ScSi/Si(100) Schottky contact, with interfacial Zr
functional: r2SCAN with HSE06 band edges
remark: this method failed its lab check
Schottky barrier Φ_n: 0.27 eV
Schottky barrier Φ_p: 0.85 eV

Ca3SnO(110) contacted by Lu(10-11)
functional: r2SCAN+rVV10 with HSE06 band edges
remark: this method failed a lab check: a barrier's change between two metals on one substrate
Schottky barrier Φ_n: 0.43 eV
Schottky barrier Φ_p: -0.19 eV

GaN/Ga2Ti2O7 interface
functional: r2SCAN with hybrid band edges
remark: a learned potential made the glass; this method failed a lab check: barrier for electrons
conduction band discontinuity ΔE_c (positive if higher in the insulator): 1.292 eV

Ir(111) on Sr-ended SrHfO3(010) (orthorhombic perovskite structure)
functional: r2SCAN+rVV10 with HSE06 band edges
Schottky barrier Φ_n: 2.87 eV

Ge(100) contacted by Ti(10-11)
functional: r2SCAN+rVV10 with HSE06 band edges
remark: this method failed a lab check: a barrier's change between two metals on one substrate
Schottky barrier Φ_n: 0.46 eV
Schottky barrier Φ_p: 0.21 eV
experiment: Ti on Ge: Schottky barrier for electrons 0.56 eV (n-type)

SnO2(100) contacted by PtSe2(0001)
functional: r2SCAN+rVV10 with HSE06 band edges
remark: this method failed a lab check: a barrier's change between two metals on one substrate
Schottky barrier Φ_n: -0.25 eV
Schottky barrier Φ_p: 3.11 eV

monolayer PtTe2 on Ru(10-11)
functional: r2SCAN+rVV10 with HSE06 band edges
remark: this method failed a lab check: a barrier's change between two contacts, against spectra
Schottky barrier Φ_n: 1.047 eV
Schottky barrier Φ_p: -0.396 eV

CaGe/4H-SiC(000-1) Schottky contact
functional: r2SCAN with HSE06 band edges
remark: this method failed its lab check
Schottky barrier Φ_n: 2.49 eV
Schottky barrier Φ_p: 0.64 eV

Mo2B/GaAs(100) Schottky contact
functional: r2SCAN with HSE06 band edges
remark: this method failed its lab check
Schottky barrier Φ_n: 0.51 eV
Schottky barrier Φ_p: 0.71 eV

CdZnTe2(100) [zincblende (110)] contacted by Hf5Al3N(10-10)
functional: r2SCAN+rVV10 with HSE06 band edges
remark: this method failed a lab check: a barrier's change between two metals on one substrate
Schottky barrier Φ_n: 0.26 eV
Schottky barrier Φ_p: 1.27 eV

Sc5Si3/GaSb(110) Schottky contact
functional: r2SCAN with HSE06 band edges
remark: this method failed its lab check
Schottky barrier Φ_n: 0.28 eV
Schottky barrier Φ_p: 0.26 eV

AgGaSe2(110) contacted by MoP(10-10)
functional: r2SCAN+rVV10 with HSE06 band edges
remark: this method failed a lab check: a barrier's change between two metals on one substrate
Schottky barrier Φ_n: 0.26 eV
Schottky barrier Φ_p: 1.12 eV

Ta2Si/Si(100) Schottky contact, with interfacial Au
functional: r2SCAN with HSE06 band edges
remark: this method failed its lab check
Schottky barrier Φ_n: 0.52 eV
Schottky barrier Φ_p: 0.60 eV

TiSi2/AlP(001) Schottky contact
functional: r2SCAN with HSE06 band edges
remark: this method failed a lab check: a barrier's change between two contacts on one III–V crystal; this method failed a lab check: a barrier's change between two nitrides or other such compounds on Si or Ge
Schottky barrier Φ_n: 0.63 eV
Schottky barrier Φ_p: 1.63 eV

monolayer MoS2/Nb0.9Si0.1O2.45 interface
functional: r2SCAN with hybrid band edges
remark: a learned potential made the glass; this method failed its lab check
conduction band discontinuity ΔE_c (positive if higher in the insulator): 0.365 eV
valence band discontinuity ΔE_v (positive if higher in the semiconductor): 2.767 eV

CoAl(110) on SiC(10−10) (4H structure)
functional: r2SCAN+rVV10 with HSE06 band edges
Schottky barrier Φ_n: 1.60 eV

SiC(100) [F-43m] contacted by CrB(010)
functional: r2SCAN+rVV10 with HSE06 band edges
remark: this method failed a lab check: a barrier's change between two metals on one substrate
Schottky barrier Φ_n: 0.51 eV
Schottky barrier Φ_p: 1.72 eV

Cmcm CaAg(001) on P63/m Si3N4(10-10)
functional: r2SCAN+rVV10 with HSE06 band edges
remark: this method failed a lab check: a barrier's change between two metals on one substrate
Schottky barrier Φ_n: 3.67 eV
Schottky barrier Φ_p: 2.12 eV

CuAl2/α-Ga2O3(0001) Schottky contact
functional: r2SCAN with HSE06 band edges
remark: this method failed its lab check
Schottky barrier Φ_n: -0.69 eV
Schottky barrier Φ_p: 5.31 eV

monolayer WS2 in contact with Ag(111)
functional: r2SCAN+rVV10 with HSE06 band edges
remark: this method failed a lab check: a barrier's change between two contacts, against spectra
Schottky barrier Φ_n: 0.414 eV
Schottky barrier Φ_p: 1.652 eV

ScSn2/3C-SiC(100) Schottky contact
functional: r2SCAN with HSE06 band edges
remark: this method failed its lab check
Schottky barrier Φ_n: 0.39 eV
Schottky barrier Φ_p: 1.83 eV

amorphous Hf0.8B0.2O1.38N0.35 on GaN
functional: r2SCAN with hybrid band edges
remark: a learned potential made the glass; this method failed a lab check: barrier for electrons
conduction band discontinuity ΔE_c (positive if higher in the insulator): 1.559 eV

GaN/Al0.5B0.5O1.09N0.27 interface
functional: r2SCAN with hybrid band edges
remark: a learned potential made the glass; this method failed a lab check: barrier for electrons
conduction band discontinuity ΔE_c (positive if higher in the insulator): 3.22 eV

PdSb2/Si(110) Schottky contact
functional: r2SCAN with HSE06 band edges
remark: this method failed its lab check
Schottky barrier Φ_n: 0.73 eV
Schottky barrier Φ_p: 0.39 eV

Si(111) contacted by AuSn4(001)
functional: r2SCAN+rVV10 with HSE06 band edges
remark: this method failed a lab check: a barrier's change between two metals on one substrate
Schottky barrier Φ_n: 0.75 eV
Schottky barrier Φ_p: 0.37 eV

RuAl(110) on 4H-structured SiC(10−10)
functional: r2SCAN+rVV10 with HSE06 band edges
Schottky barrier Φ_n: 1.80 eV

AuCu3/diamond(110) Schottky contact
functional: r2SCAN with HSE06 band edges
remark: this method failed its lab check
Schottky barrier Φ_n: 4.07 eV
Schottky barrier Φ_p: 1.23 eV

LaTe/GaN(0001) Schottky contact
functional: r2SCAN with HSE06 band edges
remark: this method failed its lab check
Schottky barrier Φ_n: 0.45 eV
Schottky barrier Φ_p: 2.70 eV

Pt2Si/Si(110) Schottky contact, with interfacial Cl
functional: r2SCAN with HSE06 band edges
remark: this method failed its lab check
Schottky barrier Φ_n: 0.61 eV
Schottky barrier Φ_p: 0.51 eV

HfNi2Ga/GaN(000-1) Schottky contact
functional: r2SCAN with HSE06 band edges
remark: this method failed its lab check
Schottky barrier Φ_n: 1.40 eV
Schottky barrier Φ_p: 1.75 eV

ErSb/Ge(110) Schottky contact
functional: r2SCAN with HSE06 band edges
remark: this method failed its lab check; 4f levels left out
Schottky barrier Φ_n: 0.58 eV
Schottky barrier Φ_p: 0.07 eV

Al(111) on KBr(110)
functional: r2SCAN+rVV10 with HSE06 band edges
Schottky barrier Φ_n: 2.04 eV